Computed values

pyrophyllite dehydroxylate (Al2Si4O11) / r²SCAN+rVV10 / calculated density: 2.62 g cm⁻³ / energy above the lowest-energy combination of other phases: 55 meV atom⁻¹ / cohesion energy: 6.52 eV per atom
Cs4Ni3FeO8 (Cm) / r²SCAN+U (remark: the magnetic order is undecided) / magnetic moment per atom: 0.1 μ_B/atom